Computed values

| crystal | space group | case | method | result |
|---|---|---|---|---|
| Ti2N2Se | P-3m1 | constrained to the Hf2N2Se lattice | r2SCAN | nearest-neighbor distance averaged over all atoms 2.191 Å; average distance from the Ti site to its 4 nearest neighbors 2.076 Å |
| Hf2VIrO8 | Cmm2 | on the lattice of Hf2NbIrO8 | r2SCAN | nearest-neighbor distance averaged over all atoms 1.958 Å; average distance from the V site to its 6 nearest neighbors 1.946 Å |
| lithium indium diselenide (LiInSe2) | P-4m2 | constrained to the LiGaSe2 lattice | r2SCAN | nearest-neighbor distance averaged over all atoms 2.433 Å; average distance from the In site to its 4 nearest neighbors 2.539 Å |
| LaIrAl3 | I4mm | constrained to the LaIrGa3 lattice | PBEsol | nearest-neighbor distance averaged over all atoms 2.588 Å; mean distance between the Al site and its first-shell neighbors 2.609 Å |
| Li4AgCl5 | R3m | constrained to the Li4AgBr5 lattice | r2SCAN | nearest-neighbor distance averaged over all atoms 2.537 Å; average distance from the Cl site to its 4 nearest neighbors 2.570 Å |
| NbPt2 | Immm | constrained to the NbCo2 lattice | PBEsol | nearest-neighbor distance averaged over all atoms 2.570 Å; average distance from the Pt site to its 12 nearest neighbors 2.611 Å |
| BaAg2Ga3 | P6/mmm | constrained to the BaAg2Sn3 lattice | r2SCAN | nearest-neighbor distance averaged over all atoms 3.062 Å; average distance from the Ga site to its 8 nearest neighbors 3.071 Å |
| SrZrN2 | R-3m | (0001) plane strained biaxially by +3.6%, remaining dimensions unchanged | HSE06 | nearest-neighbor distance averaged over all atoms 2.416 Å; distance from strontium to the closest atom in its first coordination shell 2.693 Å; d_max from Sr to its first coordination shell 2.693 Å |
| BeCu2PbSe4 | I-42m | constrained to the BeCu2GeSe4 lattice | r2SCAN | nearest-neighbor distance averaged over all atoms 2.278 Å; average distance from the Pb site to its 4 nearest neighbors 2.661 Å |
| ZnAl2SnO6 | P-3m1 | (0001) plane strained biaxially by +2.4%, remaining dimensions unchanged | r²SCAN+D3(BJ) | nearest-neighbor distance averaged over all atoms 1.899 Å; distance from zinc to the closest atom in its first coordination shell 2.133 Å; d_max from Zn to its first coordination shell 2.133 Å |
| CuAu2NiIn | P3m1 | on the lattice of CuAu2AgIn | PBEsol | nearest-neighbor distance averaged over all atoms 2.639 Å; average distance from the Ni site to its 8 nearest neighbors 2.832 Å |
| Y3AlN4 | R-3m | on the lattice of Sc3AlN4 | r2SCAN | nearest-neighbor distance averaged over all atoms 2.179 Å; average distance from the Y site to its 6 nearest neighbors 2.254 Å |
| strontium zirconate (SrZrO3) | Pnma | (001) plane strained biaxially by +2%, remaining dimensions unchanged | r2SCAN | nearest-neighbor distance averaged over all atoms 2.210 Å; distance from oxygen to the closest atom in its first coordination shell 2.116 Å; d_max from O to its first coordination shell 2.133 Å |
| RbSrMg4 | F-43m | constrained to the BaSrMg4 lattice | r2SCAN | nearest-neighbor distance averaged over all atoms 3.426 Å; average distance from the Rb site to its 16 nearest neighbors 3.867 Å |
| Ta2Mo3VC3 | P3m1 | constrained to the Ta2Nb3VC3 lattice | r2SCAN | nearest-neighbor distance averaged over all atoms 2.145 Å; average distance from the Mo site to its 3 nearest neighbors 2.147 Å |
| CaScNi2Al4 | Amm2 | constrained to the YScNi2Al4 lattice | r2SCAN | nearest-neighbor distance averaged over all atoms 2.486 Å; average distance from the Ca site to its 13 nearest neighbors 3.080 Å |